* B2 CoFe [Pm-3m]: r2SCAN meta-GGA formation energy from the elements -0.23 eV/atom
* tin magnesium oxide SnMgO2 [No. 99]: DFT-LDA (remark: doubtful: it includes the strain energy of another functional's geometry) formation energy from the elements -2.09 eV/atom
* spinel CdIn2O4 [Fd-3m]: GGA-PBE (remark: doubtful: it includes the strain energy of another functional's geometry) formation energy from the elements -1.40 eV/atom
* yttrium scandium aluminum nitride YSc2Al2N5 [No. 160]: GGA-PBE formation energy from the elements -1.43 eV/atom
* VMn2Al [Pm-3m]: GGA-PBE (remark: doubtful) formation energy from the elements -0.30 eV/atom
* SiSn [No. 15]: DFT-LDA formation energy from the elements 0.18 eV/atom
* YSc3Al4N8 [R-3m]: rev-vdW-DF2 (remark: doubtful: it includes the strain energy of another functional's geometry) formation energy from the elements -1.66 eV/atom
* potassium zinc antimonide KZnSb [No. 186]: GGA-PBEsol formation energy from the elements -0.27 eV/atom
* barium hafnium hydride BaHfH6 [No. 12]: PET-MAD-S 1.6 (machine-learned potential) formation energy from the elements -0.30 eV/atom
* scandium aluminum nitride Sc4AlN5 [No. 166]: SevenNet-l3i5+D3(BJ) (machine-learned potential) formation energy from the elements -1.93 eV/atom
* tantalum niobium carbide TaNb2C3 [No. 38]: GGA-PBE formation energy from the elements -0.21 eV/atom
* AsGaInSb [No. 156]: SevenNet-l3i5 (machine-learned potential) formation energy from the elements -0.14 eV/atom
* CoCu intermetallic [No. 65]: PET-OMat-S (machine-learned potential) formation energy from the elements 0.19 eV/atom
* double perovskite Cs2AgInBr6 [Fm-3m]: optB88-vdW formation energy from the elements -1.50 eV/atom
* BaAg2Ga [R-3m]: GGA-PBE (remark: doubtful: it includes the strain energy of another functional's geometry) formation energy from the elements -0.25 eV/atom
* hafnium zirconium niobium selenide Hf2ZrNbSe8 [No. 115]: DFT-LDA (remark: doubtful: it includes the strain energy of another functional's geometry) formation energy from the elements -0.90 eV/atom